* orthorhombic cesium metaphosphate (Pnma): r2SCAN VB1–VB2 splitting 0.00 eV
* orthorhombic La₂In₃Sn₃ intermetallic (Pmmm): r2SCAN absorptive part of the interband relative permittivity at 3 eV 11, absorptive part of the interband relative permittivity at 5 eV 7.1
* SrLuCuSe3 (Cmcm): r2SCAN shifted to the HSE06 gap n (E ∥ a, λ = 589 nm) 2.78, refractive index along the b axis at 589 nm 2.69, refractive index n in the crystallographic c direction at λ = 589 nm 2.77
* rhombohedral Mg₆NbGa₁₂ intermetallic (R3̄): r2SCAN unscreened intraband plasma energy 4.23 eV, minimum unscreened plasma energy over polarizations 4.04 eV, lowest bulk plasmon energy 13.94 eV, plasmonic quality factor −ε_1/ε_2 at 633 nm 0.79, α_s (opaque sample) 22 %, daylight transmittance of a 10 nm film 11 %
* tetragonal BrIK₄O (I4mm): r2SCAN+rVV10 electron effective mass for density of states calculations 0.39 mₑ, conduction band effective density of states N_c at 300 K 6.2e+18 cm⁻³, energy offset of the second conduction band from the first 1.28 eV, effective hole mass 2.0 mₑ, density of states effective mass of holes 6.5 mₑ, valence band effective density of states N_v at 300 K 4.1e+20 cm⁻³
* Sc2Pd3Zn4 (C2/m): r2SCAN volume-normalised absorption cross-section of a small spherical particle in water over 400–700 nm 17 μm²/μm³, volume-normalised absorption cross-section of a small spherical particle in water over 700–1350 nm 4.7 μm²/μm³
* Sc3Pd2Si4 (C2/m): r2SCAN (remark: metallic, and in good metals electrons carry most of the heat) ratio of bulk to shear moduli (K/G) 2.10, longitudinal elastic wave velocity (v_l) 6.36 km/s, transverse sound velocity 3.43 km/s, Debye velocity 3.83 km/s, Debye temperature 446 K, minimum lattice contribution to the thermal conductivity 1.1 W/(m·K)
* tetragonal CaPt₂Zn₉ intermetallic (I4₁/amd): r2SCAN optical reflectivity R at 450 nm 57 %, optical reflectivity R at 550 nm 65 %, optical reflectivity R at 633 nm 70 %, optical reflectivity R at 650 nm 71 %
* tetragonal BCCoZr (P4/nmm): r2SCAN saturation magnetisation μ_0M_s 0.027 T, spin polarization at the Fermi level -28 %
* Ac2TeSe2 (P-3m1): HSE06 computed smallest direct band-gap energy E_g,dir 3.00 eV, computed band-gap energy (incl. SOC) 2.49 eV, computed min. direct gap (incl. SOC) 2.79 eV
* orthorhombic Ce₂O₉Se₃ (Pnma): r2SCAN+U ⟨q_Bader⟩(Ce) 2.29 e, ⟨q_Bader⟩(Se) 2.04 e, ⟨q_Bader⟩(O) -1.19 e
* NaMg(SO4)2 (P-3m1): r2SCAN net spin moment 0.08 Bohr magnetons per atom